Compound & Symmetry & Theory & Result \\
\hline
C10H20CaN2O8S2 & P-1 & r2SCAN+rVV10 & magnitude of the N quadrupole coupling constant 3.31 MHz; highest N NQR frequency 2.74 MHz; V_zz(S) -2.63 ×10²¹ V/m²; EFG asymmetry parameter η at the S site 0.62; magnitude of the S quadrupole coupling constant 4.42 MHz; highest S NQR frequency 2.34 MHz \\
Zr2CrPt9 & P4/mmm & r2SCAN & avg. Bader charge (Zr) 1.95 e; avg. Bader charge (Cr) 1.14 e; avg. Bader charge (Pt) -0.56 e \\
CoInSn2Te & P4/mmm & r2SCAN+rVV10 & interband part of Im ε(ω) at a photon energy of 3 eV 25; interband part of Im ε(ω) at a photon energy of 5 eV 5.9 \\
YRuCu & Imma & r2SCAN & interband part of Im ε(ω) at a photon energy of 0.5 eV 56; interband part of Im ε(ω) at a photon energy of 0.75 eV 54; interband part of Im ε(ω) at a photon energy of 1 eV 40; interband part of Im ε(ω) at a photon energy of 1.25 eV 29; interband part of Im ε(ω) at a photon energy of 1.5 eV 31; interband part of Im ε(ω) at a photon energy of 2 eV 26 \\
LuPtGa & Pnma & r2SCAN & spectral width of the indefinite-permittivity range 0.00 eV; mean ε2 over 800–2500 nm (interband only, no Drude term) 37 \\
La5CoAg2 & Pbam & r2SCAN & average Bader volume per La atom 28.7 Å3; average Bader volume per Co atom 25.4 Å3; average Bader volume per Ag atom 35.8 Å3 \\
C9H6O3W & P2_1/m & r2SCAN+rVV10 & effective electron mass at 20° to the [10−1] direction 1.7 m₀; electron effective mass m_e* along the b direction 2.2 m₀; effective electron mass at 13° to the [101] direction 4.1 m₀ \\
Zr2As3Se & P4mm & r2SCAN & mean ε2 over 800–2500 nm (interband only, no Drude term) 13 \\